First-principles data

When the YRhBi<sub>2</sub>(100) surface [P4/nmm, tetragonal] (9.0 Å film) is calculated with DFT (LDA), the workfunction is 4.10 eV.